Relaxed structures from a DFT study of these cases:
- the sublimation Ti2(C6H18N4Si)2(NMe2)4(s) → Ti2(C6H18N4Si)2(NMe2)4(g) (C6H18N4Si has SMILES CN(C)[Si]([N-2])(N(C)C)N(C)C); molecular crystal
- the sublimation 1/2 Ti2(C6H18N4Si)2(NMe2)4(s) → TiC10H30N6Si(g) (C6H18N4Si has SMILES CN(C)[Si]([N-2])(N(C)C)N(C)C); molecular crystal
- gaseous Ti2(C6H18N4Si)2(NMe2)4 in the saturated vapor over solid Ti2(C6H18N4Si)2(NMe2)4 (C6H18N4Si has SMILES CN(C)[Si]([N-2])(N(C)C)N(C)C); molecular crystal
- gaseous TiC10H30N6Si in the saturated vapor over solid Ti2(C6H18N4Si)2(NMe2)4 (C6H18N4Si has SMILES CN(C)[Si]([N-2])(N(C)C)N(C)C); molecular crystal
- gaseous Ti2(C6H18N4Si)2(NMe2)4 (C6H18N4Si has SMILES CN(C)[Si]([N-2])(N(C)C)N(C)C)
- gaseous TiC10H30N6Si, the monomer of Ti2(C6H18N4Si)2(NMe2)4 (C6H18N4Si has SMILES CN(C)[Si]([N-2])(N(C)C)N(C)C)

They can include metastable forms, forms that only their symmetry keeps from distorting, and reference structures, such as a clean host or a free molecule. Many lattices were held, and may come from another functional.

A free molecule (10 C, 30 H, 6 N, 1 Si and 1 Ti atoms), relaxed in rev-vdW-DF2:
48
pbc="F F F"
H -0.35 1.481 -2.894
H 1.057 0.921 -3.858
H 0.776 2.666 -3.619
H 3.496 1.96 -1.262
H 2.996 2.955 -2.653
H 3.347 1.221 -2.883
H 3.45 1.078 0.763
H 3.279 1.085 2.534
H 3.638 2.607 1.666
H -0.003 2.771 2.46
H 1.561 3.589 2.752
H 1.216 2.033 3.551
H 0.792 -2.63 1.25
H 0.931 -1.048 2.074
H 2.246 -1.616 1.013
H 0.667 -2.683 -1.213
H 1.998 -1.506 -1.418
H 0.388 -1.162 -2.113
H -3.9 -0.656 -2.228
H -2.393 -0.645 -3.189
H -2.709 0.662 -2.005
H -1.688 -3.123 -0.502
H -3.26 -2.968 -1.328
H -1.749 -2.918 -2.276
H -2.283 0.235 3.405
H -0.662 0.439 2.702
H -1.065 -1.059 3.6
H -2.79 -2.681 2.406
H -3.477 -2.07 0.871
H -3.854 -1.248 2.404
N -0.989 1.265 -0.082
N 1.504 1.637 -1.905
N 1.63 1.9 1.468
N 0.513 -0.925 -0.007
N -2.147 -1.166 -1.143
N -1.91 -0.894 1.651
Ti 0.785 1.248 -0.145
C 0.707 1.677 -3.121
C 2.892 1.955 -2.183
C 3.054 1.664 1.613
C 1.073 2.603 2.607
C 1.15 -1.588 1.145
C 0.911 -1.605 -1.256
C -2.819 -0.415 -2.19
C -2.213 -2.603 -1.318
C -1.455 -0.296 2.895
C -3.056 -1.767 1.837
Si -1.287 -0.383 0.125
